A 2D form of MoReS₄ was studied in DFT (PBEsol), where its density of states N(E) averaged over approximately EF ± 0.2 eV equals 0.539 states/eV per atom.